Crystal & Space group & Functional & Result \\
\hline
monoclinic B2Ba2CrO6 & C2/m & r2SCAN+U+rVV10 & calculated VBM–CBM gap 3.23 eV \\
orthorhombic BaFe2N2 & Ibam & r2SCAN & mean atomic volume 17.9 Å³ per atom \\